Calculated properties

Compound & Symmetry & System & Method & Remark & Result & experiment \\
\hline
Ti3Se4 & P63/m & germanium substituting for titanium (Ge_Ti), 1 out of 12 & rev-vdW-DF2 & - & density of states within about 0.4 eV of the Fermi energy 0.666 states/eV per atom & - \\
Sr3CaAg8Al8 & I4mm & - & r2SCAN meta-GGA & - & mean atomic volume 21.7 A^3/atom & - \\
Cr2CoB2 & P4/mbm & (101) facet, slab thickness = 5.2 Å & r²SCAN+rVV10 & doubtful: it includes the strain energy of another functional's geometry & surface formation energy 3.69 J m⁻² & - \\
Y2Pd2In & P4/mbm & (100) facet, slab thickness = 3.8 Å & HISS & - & work function Φ 3.25 eV & - \\
Pb4Sn4S2TeSe5 & Pm & - & PET-MAD-S 1.6 (machine-learned potential) & - & mean atomic volume 28.9 A^3/atom & - \\
AgBi2O3F & P21/m & neutral O vacancy (next to 3 Bi), 28-atom cell, from the pure elements & HSE06 hybrid DFT & doubtful: it includes the strain energy of another functional's geometry & E_f 3.28 eV & - \\
MgLaPtGe2 & I-4m2 & neutral lanthanum-on-magnesium antisite (La_Mg), 25-atom supercell & r²SCAN+SOC & - & density of states within about 0.4 eV of the Fermi energy 0.281 states/eV per atom & - \\
Li6CoO4 & P42/nmc & Zn substituting for Li (site 2 of 2), 1 in 24 & HSE06 hybrid DFT & - & calculated largest spacing between adjacent energy levels near the Fermi level 2.871 eV; calculated E_LUMO − E_HOMO 2.871 eV; M_tot per cell 11 Bohr magnetons; largest local magnetic moment (spin contribution) 2.563 Bohr magnetons & - \\
Pd8GaGe2 & Immm & (001) facet, slab thickness = 17.4 Å & HSE06 hybrid DFT & - & work function Φ 4.86 eV & - \\
Y3ScAg2 & P4/mmm & (101) facet, slab thickness = 10.2 Å & DFT-LDA & - & calculated Eg 0.00 eV & - \\
wurtzite ZnO & P63mc & tellurium substituting for zinc (Te_Zn), dopant: Te, 12.5% & DD-RSH-CAM & doubtful & calculated largest spacing between adjacent energy levels near the Fermi level 2.678 eV & undoped ZnO (P63mc): band gap = 3.2 eV (300 K) \\
GaAl6P3As4 & Imm2 & neutral Ga-on-As antisite (site 4 of 4), 28-atom cell, from the pure elements & r2SCAN meta-GGA & - & E_f 3.28 eV & - \\
Pt6Ni2Al & C2/m & (100) facet, slab thickness = 8.1 Å & N12 & - & calculated Eg 0.00 eV & - \\
CsPdBr3 & C2/m & - & DFT (PBEsol) & - & lowest zone-center optical phonon frequency (negative if imaginary) 22.77 1/cm & - \\
VWSn & I4/mmm & tantalum substituting for vanadium (Ta_V), 1 out of 10 & optB86b-vdW & doubtful: it includes the strain energy of another functional's geometry & ΔE_sub 0.35 eV & - \\
IrCo2 & P-6m2 & - & DFT (PBEsol) & not the ground state & formation energy per atom 0.07 eV per atom & - \\